An O atom (bonded to 3 Ga at 1.84 to 1.89 Å) in non-crystalline InGaZnO4 formed by cooling at 3 kelvin per picosecond (quenched, defect-free, sample ID 7) was studied in r2SCAN meta-GGA (remark: such values missed their lab check; a learned potential made the glass), where its ¹⁷O quadrupolar coupling constant C_Q equals 5.06 MHz and its EFG asymmetry parameter η equals 0.31.